RPBE predicts that N diffusion along the (20-21)[1-210] symmetric tilt grain boundary in hcp Ru (remark: the same calculation in r2SCAN missed its lab check) has an Arrhenius activation energy for diffusion along [1-210], including any point-defect formation term of 0.84 eV, an Arrhenius activation energy for diffusion along [10-1-4], including any point-defect formation term of 2.01 eV, a minimum activation energy over directions, referenced to bulk diffusion of -0.04 eV and a Qgb − Qv + E_seg (minimum over directions, E_seg < 0 for segregation) of -1.20 eV.
DFT (PBEsol) gives Cl diffusion along the Σ11 (113)[1-10] symmetric tilt grain boundary in fcc Cu (remark: the same calculation in r2SCAN missed its lab check) an Arrhenius activation energy for diffusion along [1-10], including any point-defect formation term of 1.26 eV, an Arrhenius activation energy for diffusion along [33-2], including any point-defect formation term of 1.57 eV, a minimum activation energy over directions, referenced to bulk diffusion of -0.33 eV and a Qgb − Qv + E_seg (minimum over directions, E_seg < 0 for segregation) of -0.79 eV.
DFT (PBEsol) predicts that S diffusion along the Σ5 (310)[001] symmetric tilt grain boundary in fcc Rh (remark: the same calculation in r2SCAN missed its lab check) has an Arrhenius activation energy for diffusion along [001], including any point-defect formation term of 1.43 eV, an Arrhenius activation energy for diffusion along [1-30], including any point-defect formation term of 1.43 eV, a minimum activation energy over directions, referenced to bulk diffusion of -1.07 eV and a Qgb − Qv + E_seg (minimum over directions, E_seg < 0 for segregation) of -2.98 eV.
DFT (r2SCAN) gives Si diffusion along the Σ3 (112)[1-10] symmetric tilt grain boundary in bcc W (remark: this method missed its lab check) an Arrhenius activation energy for diffusion along [1-10], including any point-defect formation term of 4.90 eV, an Arrhenius activation energy for diffusion along [11-1], including any point-defect formation term of 4.81 eV, a minimum activation energy over directions, referenced to bulk diffusion of -0.44 eV and a Qgb − Qv + E_seg (minimum over directions, E_seg < 0 for segregation) of -0.86 eV.